Simulation summary

1. Ni₈CoFe₂Mn (Pmmm): MACE-MPA-0 (machine-learned potential) G_Hill 99.49 GPa, aggregate Young's modulus Y (VRH) 255.2 GPa, ν (Hill average) 0.282, v_L (polycrystal) 6.203 km s⁻¹, polycrystalline transverse sound velocity 3.416 km s⁻¹, Debye temperature from elastic constants 505.4 K
2. CuBaO₂ (Cmcm): PBEsol+D3(BJ) density of states within about 0.2 eV of the Fermi energy 0.181 states/eV per atom
3. BeSO4 (I-4): r²SCAN (remark: without LO-TO splitting) highest optical phonon frequency at Γ 1136 cm^-1
4. thortveitite (Sc₂Si₂O₇): GLLB-SC m_e* 2.15 m₀
5. HfSc₂SrO₆ (Imm2), at 16 GPa: optB88-vdW m_e* 1.30 m₀
6. Cu₂As₂S₃TeSe₂ (Cm): PET-OMAD-S (machine-learned potential) V/N 23.2 Å3/atom
7. Al₈Fe₄Y (I4/mmm): LDA density of states within about 0.4 eV of the Fermi energy 0.628 states/eV per atom, electron spin polarization in an energy window around E_F -16.96 %, max. atomic spin moment m_s 1.200 μB
8. W3GeSi5 (Imm2), +2.25% shear strain between [100] and [001]: MACE-MPA-0 (machine-learned potential) E_strain 3.774 meV atom⁻¹, shear stress σ_s 3.900 GPa
9. PbPS₃, sheet, +2% biaxial strain in its plane: HSE06 EA 4.04 eV
10. In₂YLuO₆ (Imm2): MACE-MPA-0 (machine-learned potential) heat of formation -2.62 eV per atom
11. Cr₂MnO₄ (F4̄3m), +2% biaxial strain in the (001) plane: PBEsol mass per unit volume 4.994 g cm⁻³, mean nearest-neighbour distance 1.985 Å, minimum distance from O to its nearest neighbors 1.978 Å, distance from oxygen to the furthest atom in its first coordination sphere 2.018 Å, relative change in the (001) interplanar spacing -2.451 %; vs observed: unstrained Cr2MnO4 (Fd-3m): density = 4870 kg/m³
12. ZrTi3O8 (P-4m2), at 16 GPa: GFN1-xTB (tight binding) (remark: doubtful) m_e* 1.09 m₀
13. MoW₃Te₈ (P6̄m2), +3% biaxial strain in the (0001) plane: vdW-DF-cx m_e* 0.73 m₀
14. In₄AgNi₆Pd (Pmm2), +2.25% biaxial strain in the (001) plane: r²SCAN density of states within about 0.4 eV of the Fermi energy 0.719 states/eV per atom
15. HfNbO4 (R-3m), +3.6% uniaxial strain along [0001], other dimensions held: CHGNet 0.3.0 (machine-learned potential) E_strain 11.39 meV atom⁻¹, uniaxial stress (+ tensile, − compressive) 9.430 GPa
16. Mo₂Ti₂CN₃ (P3m1), -1.5% uniaxial strain along [0001]: rSCAN (remark: doubtful) magnetization M 0.20 μB per atom
17. SbAlO₃ (P4mm): r²SCAN m_e* 0.34 m₀
18. In₄AuAg₃N₄I₄ (C2), +2.4% uniaxial strain along [010], other dimensions held: PBE mean nearest-neighbour distance 2.345 Å, minimum distance from Au to its nearest neighbors 2.101 Å, distance from gold to the furthest atom in its first coordination sphere 2.101 Å
19. TiWS₂Te₂ (P6̄m2): PBE+D3(BJ) (remark: doubtful) electron spin polarization in an energy window around E_F 26.39 %
20. CSi₅ (P3m1): GFN1-xTB (tight binding) second-order elastic constant C44 45.29 GPa
21. Mo₄W₄Nb₃Ta (Cm), +3% uniaxial strain along [100]: SevenNet-0 (machine-learned potential) V/N 16.8 Å3/atom
22. 1T-NiTe₂, -1% biaxial strain in the (0001) plane: LDA frequency of the lowest Γ-point optical mode (negative values denote imaginary frequencies) 90.28 cm^-1
23. Ta₂YLaO₈ (C2), -2.4% biaxial strain in the (100) plane: PBEsol distance from tantalum to the furthest atom in its first coordination sphere 1.956 Å, relative change in the (100) interplanar spacing 1.911 %
24. CsKO (F-43m), -0.8% biaxial strain in the (111) plane: LDA frequency of the lowest Γ-point optical mode (negative values denote imaginary frequencies) 130.4 cm^-1, mean clamped-ion dielectric constant 4.066